DFT results

crystal & space group & case & functional & result \\
\hline
Sn4Ga2Ba3 & C2/m & 119Sn Mössbauer spectrum & r2SCAN & average isomer shift relative to CaSnO3 or SnO2 2.07 mm/s \\
ordered YIr2Ge0.5Si1.5 & P-4m2 & 193Ir Mössbauer spectrum & r2SCAN & mean isomer shift δ with respect to metallic iridium 0.61 mm/s \\
Y2O2S & P63/mmc & - & r2SCAN & electron eff. mass (ab plane) 0.62 m₀; electron effective mass along [001] 0.87 m₀ \\
FeSb4O12 & P1 & - & HSE06 & calculated band-gap energy 2.14 eV \\
γ-TiH & P42/mmc & - & r2SCAN & bulk elastic modulus 137 GPa \\
Pu2H2IBr3 & P3m1 & - & r2SCAN+rVV10 & EFG V_zz (I) 10.1 ×10²¹ V/m²; η_Q(I) 0.28; absolute value of the nuclear quadrupole coupling constant of iodine 168 MHz; highest nuclear quadrupole resonance frequency of iodine 49.8 MHz \\
Cu3SrO4 & P4/mmm & - & HSE06 & calculated band-gap energy 1.99 eV \\
DyPtAl & Pnma & - & r2SCAN & volume-specific absorption cross-section σ_abs/V of a small sphere in H₂O (400–700 nm) 20 μm²/μm³; volume-specific absorption cross-section σ_abs/V of a small sphere in H₂O (700–1350 nm) 5.0 μm²/μm³ \\